Calculations on CaSnTe$_2$ in R$\bar{3}$m (elements: metals) with DFT (r2SCAN) yield an E$_{form}$ of the lowest-energy stoichiometric antisite pair of -0.30 eV.
With r²SCAN+rVV10, we obtain for spinel CdAl2S4 in Fd-3m a net magnetization of 0.0 Bohr magnetons per atom.
With DFT (r2SCAN), we obtain for the (20-21) surface of RbNi2In9 in P6/mmm a ΔE$_{ads}$ of undissociated H$_2$ at the r²SCAN level of -0.24 eV.
Calculations on a Ti$_{11}$IrB$_{24}$(10$\bar{1}$1) slab in R$\bar{3}$m with DFT (r2SCAN) yield an electron work function of 4.6 eV.
With r²SCAN+rVV10, we obtain for a $\mathrm{V_{Ga}}^{0}$ center in Ga$_2$SiSe in I$\bar{4}$2d (Ga-rich) a formation energy of 2.3 eV.
Calculations on a HfNbSb(001) slab in I4/mmm with DFT (r2SCAN) yield a γ$_{surf}$ of 1.0 J m⁻².
Calculations on Ca$_2$Ni$_3$Ga$_5$ in Ibam with DFT (r2SCAN) yield a calculated density of 6.02 g/cc, an energy relative to the most stable decomposition products of 35 meV atom⁻¹, a cohesive energy of 3.72 eV atom⁻¹ and a N(E$_F$) of 0.43 per eV per atom.
Experiment gives NiS2 (Pa-3) a band gap of 0.27 eV. Calculations on vaesite (NiS$_2$) with hybrid DFT (HSE06) yield a calculated VBM–CBM gap of 2.2 eV.
With GLLB-SC, we obtain for LiBS$_2$ in I$\bar{4}$2d a calculated GLLB-SC direct–fundamental gap difference of 0.00 eV.
With DFT (r2SCAN), we obtain for a CaMgGe$_3$O$_8$(0001) slab in R$\bar{3}$m (remark: may be polar) a γ$_{surf}$ of 1.7 J m⁻².
With r²SCAN+rVV10, we obtain for Zr$_4$ZnGa$_{10}$Al in P4mm a G-modulus of 80 GPa and a Young's modulus (Y) of 193 GPa.
With r²SCAN+rVV10, we obtain for CdSbO$_3$ in R3 an E$_{form}$ of -1.4 eV atom⁻¹.